Simulation summary

Compound & Case & Functional & Remark & Result \\
\hline
SiOC(CH3)(CHC(CH3)(O)) adsorbed on Ni/Si-terminated NiSi(111) & - & rev-vdW-DF2 & the surface itself rearranges & net Bader charge on the adsorbate -1.35 e; work function change on adsorption (one adsorbate per 1.16 nm²) -0.31 eV; highest harmonic wavenumber of the adsorbate 3081 cm-1 \\
(3-aminopropyl)triethoxysilane adsorbed on bare Mo(110) & 0.65 intact molecules per nm² & r²SCAN+rVV10 & - & net Bader charge on the adsorbate -0.28 e; work function change on adsorption -1.78 eV \\
thiophene adsorbed on bare Si(100), with buckled dimers (p(2×2)) & 0.85 intact molecules per nm² & r²SCAN+rVV10 & some Bader basins are ill defined & net Bader charge on the adsorbate -2.41 e \\
WF$_6$ on a (2×2)-O overlayer at fcc hollows on Ir(111), θ_O = 1/4 ML & 0.98 intact molecules per nm² & r²SCAN+rVV10 & partly dissociated, with a bond stretched by over 18%; a bond of the surface opens & net Bader charge on the adsorbate -0.31 e; work function change on adsorption 1.30 eV \\
AlH on the mixed aluminum/cobalt-terminated CoAl (110) surface & - & rev-vdW-DF2 & - & net Bader charge on the adsorbate 0.84 e; work function change on adsorption (one adsorbate per 0.91 nm²) 0.05 eV; highest harmonic wavenumber of the adsorbate 1862 cm-1 \\
iPrOH adsorbed on α-cristobalite SiO2(101) with 2.4 OSiMe3 and 2.4 OH per nm² & coverage 0.61 per nm², intact & r²SCAN+rVV10 & one of several forms of this termination & net Bader charge on the adsorbate 0.03 e; vacuum level shift on adsorption -0.10 eV \\
SrCp2 adsorbed on bare Cu(111) & coverage 1.14 per nm², intact & r²SCAN+rVV10 & - & net Bader charge on the adsorbate 0.19 e; work function change on adsorption -0.26 eV \\
CO2 adsorbed on bare Rh(111) & coverage 1.01 per nm², intact & r²SCAN+rVV10 & - & net Bader charge on the adsorbate -0.50 e; work function change on adsorption 0.53 eV \\